Computed values

| Formula | Symmetry | System | Theory | Remark | Result |
|---|---|---|---|---|---|
| Au2RhSc(100) | I4/mmm, no. 139 | 3.9 Å thick | PBEsol | doubtful | density of states within about 0.2 eV of the Fermi level 0.479 states/eV per atom |
| RhCa2(101) | I4/mcm, no. 140 | 9.2 Å thick | r²SCAN+SOC | - | density of states within about 0.2 eV of the Fermi level 0.629 states/eV per atom |
| HfBe2 | P6/mmm, no. 191 | - | r2SCAN | - | density of states within about 0.2 eV of the Fermi level 0.487 states/eV per atom; mean Fermi velocity 5.578 10⁵ m/s |
| TiCeGe | P4/nmm, no. 129 | - | rMS-RPBEl | - | density of states within about 0.2 eV of the Fermi level 1.697 states/eV per atom; spin polarisation near the Fermi level 53.05 %; largest spin moment on one atom 0.820 μB |
| TiMoAl2 | Imm2 | (010) surface, 12.6 Å film | vdW-DF3-opt2 | - | density of states within about 0.2 eV of the Fermi level 0.695 states/eV per atom |
| Ir2In5 | - | (001) film, about 11 Å thick, with Zn for the outermost In | HSE06 | - | density of states within about 0.2 eV of the Fermi level 0.234 states/eV per atom |
| InCaF6(001) | Fm-3m, no. 225 | 17.2 Å thick | r2SCAN | - | density of states within about 0.2 eV of the Fermi level 1.999 states/eV per atom |
| PtRb4As2(11-20) | R-3m, no. 166 | 8.7 Å thick | r2SCAN | - | density of states within about 0.2 eV of the Fermi level 0.997 states/eV per atom |